Computed values

hybrid DFT (HSE06) gives tetragonal Al1 Fe1 Ge1 in I4mm a mean density of states in a window of roughly ±0.2 eV centred on E_F of 0.132 states/eV per atom, a near-E_F spin polarization of 96.86 % and a highest spin magnetic moment among all atomic sites of 1.542 μB.
v2-sregTM predicts that trigonal Hf1 Se8 Sn3 in P-3m1 (keeping the VSn₃Se₈ lattice) (remark: doubtful: the gap is so narrow that the bands may be crossed or inverted) has a computed band gap of 0.09 eV.
r2SCAN+rVV10 gives rhombohedral Ga2 Se1 Te2 in R-3m (remark: doubtful: it relaxed to a cell whose proportions differ from the given one's by over 8%) an E_f of -0.27 eV/atom.
TM gives cubic Fe1 Ga1 Ir1 Ni1 in F-43m a magnetic moment per atom of 0.92 μB per atom.